{"formula": "S-substituted N dangling bond (three Ga back-bonds) near the Si₃N₄/polar GaN interface", "case": "1.1 Å into the GaN from interface 2, the N face, (000-1), of GaN against Si3N4", "xc": "HISS", "remark": "one site in one model; not checked against measurements", "passivation reaction energy (negative if exothermic) exchanging atoms with orthorhombic S8 and N2 molecules (Fermi level at mid-gap of GaN) [eV]": -1.97}